{"compound": "amorphous InGaZnO4", "system": "O atom (bonded to 1 Ga and 2 Zn; 2.90 Å from the defect) at an O vacancy holding one H (charge +1; as H on metal; the missing O was bonded to 1 In and 3 Zn; nearest metals Zn at 1.8 Å, Zn at 2.0 Å, In at 2.2 Å, Zn at 2.6 Å and Ga at 3.3 Å)", "method": "r2SCAN", "remark": "such values missed their lab check; a learned potential made the glass", "¹⁷O QCC (C_Q) [MHz]": 5.63, "asymmetry parameter of the nuclear quadrupole interaction": 0.48}
{"compound": "amorphous SiO2 with 4.1 OH per nm²", "system": "band of the symmetric C-H stretch of CH2 bonded to two C (mixed with the symmetric C-H stretch of CH3 bonded to O; one mode per cell) at the reacting site after the step O-H* + Si(nPr)(OMe)3 → O-Si(nPr)(OMe)2* + MeOH, 1.5 nm² cell", "method": "rev-vdW-DF2", "remark": "one small patch, and a learned potential made the glass; the product may have lower forms", "mean internuclear distance r of the bonds taking part in the stretch [angstrom]": 1.105}